## clean (110) surface of InP, reaction HfCl4 → HfCl3* + Cl* (dissociative adsorption), 1.47 nm² cell
r2SCAN+rVV10 results
transition-state interatomic distance of the Hf–P bond made in the reaction: 2.49 Å
transition-state interatomic distance of the Cl–In bond made in the reaction: 2.41 Å
TS bond length of the Hf–Cl bond that is cleaved: 3.67 Å
lower bound on ν_imag at the transition state: 61 1/cm